DFT results

AlIn₂As₃ [#20], (110) facet, 11.3 Å film
functional: WC
ionization energy: 4.57 eV

Mg2Ni3As [P63/mmc], (10-10) surface, 8.6 Å film
functional: HSEsol
calculated band gap: 0.00 eV

SnPdSe₄, neutral Se on the Sn site (Se_Sn) in a sheet, 36-atom cell
functional: HSEsol
electron affinity: 5.06 eV

Co₂RhNb [#123], Rh-site Cu (Cu_Rh), 1 in 8
functional: vdW-DF-cx
remark: doubtful: the cells may differ in a second way, such as a distortion that only some of them made, so their differences needn't come from the stated change
density of states within about 0.4 eV of the Fermi level: 0.949 states/eV per atom